Calculated properties

PBEsol gives CoNiAl₂ (space group P4/mmm) (+2.4% equibiaxial strain in (100)) a lowest optical phonon at the zone centre (negative if imaginary) of 172.4 cm⁻¹. PBEsol predicts that GaAlO₃ (space group Cm) (+0.8% uniaxial deformation along [001]) has a lattice constant a of 12.01 Å, a lattice constant b of 2.981 Å, a lattice constant c of 5.766 Å, a density of 4.798 g/cm³, a mean distance to the nearest neighbour of 1.829 Å and a shortest distance from Ga to its first shell of neighbours of 1.823 Å. PBE predicts that GaSc₃O₆ (space group R3) has a formation energy of -3.07 eV per atom. PBEsol predicts that AgAsO₃ (space group R3m) (remark: doubtful: the gap is so narrow that the bands may be crossed or inverted) has a computed band gap of 0.09 eV. LDA gives CrMoN₂ (space group P-3m1) (-1.2% equibiaxial strain in (0001)) (remark: doubtful) a density of states within about 0.2 eV of the Fermi level of 0.622 states/eV per atom, a mean Fermi velocity of 4.745 10⁵ m/s, an energy relative to the unstrained cell of 5.901 meV/atom and a mean in-plane stress, positive in tension of -9.497 GPa. MACE-MPA-0 (machine-learned potential) predicts that Li₂MnCoAs₂ (space group P-4m2) (+2.4% equibiaxial strain in (001)) has a volume of 15.5 Å³ per atom. PET-MAD-S 1.6 (machine-learned potential) gives TaWGe₂Si₂ (space group C2/m) (+3% biaxial (010) strain at constant perpendicular cell length) an energy relative to the unstrained cell of 32.52 meV/atom and a mean in-plane stress, positive in tension of 11.24 GPa. PET-OMAD-S (machine-learned potential) predicts that molybdenum mononitride (space group P6₃/mmc) (+2% equibiaxial strain in (0001)) has an energy relative to the unstrained cell of 13.84 meV/atom and a mean in-plane stress, positive in tension of 11.02 GPa. As measured, PbTiO3 (P4mm) has a highest zone-centre phonon of 794 cm⁻¹ (tetragonal, single crystal, A1(LO3) mode, Raman). PBE gives tetragonal PTO (space group P4mm) (remark: doubtful: it relaxed to a cell whose proportions differ from the given one's by over 8%; without LO-TO splitting) a highest zone-center phonon frequency of 748 cm⁻¹. PBEsol predicts that HfCo₆Ge₆ (space group P6/mmm) (-2% uniaxial deformation along [11-20]) has a density of states within about 0.4 eV of the Fermi level of 0.700 states/eV per atom, an energy relative to the unstrained cell of 4.719 meV/atom and a uniaxial stress, positive in tension of -5.981 GPa. HSE06 gives ordered ZrS₀.₅Se₁.₅ (space group P-3m1) (P-3m1 ordering, 25% unlike pairs) (remark: doubtful: it includes the strain energy of another functional's geometry) an energy relative to the P3m1 order of 0.029 meV/atom. PET-OMAD-S (machine-learned potential) predicts that ordered Ge₀.₃Si₀.₇ (space group R3m) (+2% equibiaxial strain in (0001)) has an energy relative to the unstrained cell of 8.928 meV/atom and a mean in-plane stress, positive in tension of 3.355 GPa. LDA predicts that AgAlO2 (space group R-3m) (remark: doubtful) has a hole mass (harmonic mean over directions) of 1.269 m_e. optB86b-vdW gives a sheet of BiSbSe₂Te (biaxial in-plane strain ε = +2%) an electron affinity of 5.18 eV. rev-vdW-DF2 predicts that BiSb₃Se₂Te₄ (space group Cm) (+1.5% uniaxial deformation along [010]) has an energy relative to the unstrained cell of 1.175 meV/atom and a uniaxial stress, positive in tension of 0.748 GPa. PBE gives ordered Mg₀.₇₅Zn₀.₂₅F₂ (space group Immm) a computed band gap of 5.59 eV. PBEsol gives Zr₆TiTe₂ (space group P-62m) a density of states within about 0.2 eV of the Fermi level of 0.808 states/eV per atom. r2SCAN gives MgSO (space group R3) (remark: doubtful: it includes the strain energy of another functional's geometry) a formation energy of -1.61 eV per atom. HSE06@PBE gives Na2SnMoO6 (space group R-3) a computed smallest direct gap of 4.353 eV. rVV10 predicts that K₂MgF₂Cl₂ (space group I4/mmm) has a mean electron effective mass of 0.51 electron masses. PBE predicts that InZnBiS4 (space group I-4) (at 0.5 GPa) has a hole mass (harmonic mean over directions) of 1.022 m_e. PBEsol gives Ti₃HfCP₃ (space group R3m) (-4.5% uniaxial deformation along [0001]) a density of states within about 0.2 eV of the Fermi level of 0.514 states/eV per atom. PBE predicts that Pb₃SeTe₂ (space group P-3m1) has a volume of 33.4 Å³ per atom. PBE gives a sheet of ordered Ta₀.₅Nb₀.₅STe (remark: doubtful) a work function of 4.78 eV. PBE predicts that Mn₃IrAl₃Sn (space group P-6m2) (-1.6% equibiaxial strain in (0001)) has a volume of 14.0 Å³ per atom. PBEsol predicts that IrPb (space group R-3m) (remark: without LO-TO splitting) has a highest zone-center phonon frequency of 150 cm⁻¹. revPBE predicts that tungsten phosphide (space group P-6m2) (remark: doubtful: it includes the strain energy of another functional's geometry) has a formation energy of -0.36 eV per atom. PBEsol gives ordered Sn₀.₅Si₀.₅Ge₄C (space group Cm) (-1.6% equibiaxial strain in (010)) a volume of 19.1 Å³ per atom. r2SCAN predicts that SrAgCrF₆ (space group P-31c) has a largest spin moment on one atom of 2.870 μB. PBEsol predicts that TiTa2NbO8 (space group C2/m) (on the lattice of TiV2NbO8) has a density of states within about 0.4 eV of the Fermi level of 0.534 states/eV per atom. PBE+D3(BJ) gives ReSTe (space group P-6m2) a bulk modulus of 49 GPa. WC gives Mn₂CoNi (space group P4/mmm) a density of states within about 0.2 eV of the Fermi level of 0.817 states/eV per atom, a spin polarisation near the Fermi level of 43.26 % and a largest spin moment on one atom of 3.157 μB.